Compound  Symmetry  Theory  Remark  Maximum zone-center phonon frequency (no LO-TO splitting) [cm⁻¹]
CsK2BiF6  No. 146  r2SCAN  without LO-TO splitting  423